| compound | symmetry | case | theory | remark | total spin magnetic moment of the cell [Bohr magnetons] | largest atomic spin magnetic moment [Bohr magnetons] |
|---|---|---|---|---|---|---|
| CsNaHgS2 | Cmme, no. 67 | In replacing Hg, on 1 of 6 sublattice sites | GGA-PBEsol | - | 1 | 0.161 |
| BaMnS2O8 | P321, no. 150 | neutral native Mn interstitial, 36 atoms per supercell | PBEsol+U | - | 18.07 | 4.402 |
| MgSc2Co | P4/mmm | Hf substituting for Sc, 1 in 16 | HISS | - | 9.131 | 1.750 |
| rutile (TiO2) | - | Cr replacing Ti, on 1 of 8 sublattice sites | r²SCAN | - | 2 | 1.708 |
| RbGaBiH | P3m1, no. 156 | neutral Bi vacancy defect, 36 atoms per supercell | HSE06 | doubtful | 0.500 | 0.042 |
| SrPuO4 | R-3m | Nb substituting for Pu, 1 in 4 | r²SCAN | - | 5 | 2.573 |
| K2PbHgCl6 | R3, no. 146 | Ba replacing K (site 2 of 2), on 1 of 6 sublattice sites | GGA-PBEsol | - | 1 | 0.359 |